First-principles data

r²SCAN+D3(BJ) predicts that Nb2Sn3Se10 (space group C2/m) (remark: doubtful: the gap is so narrow that the bands may be crossed or inverted) has a computed bandgap of 0.06 eV.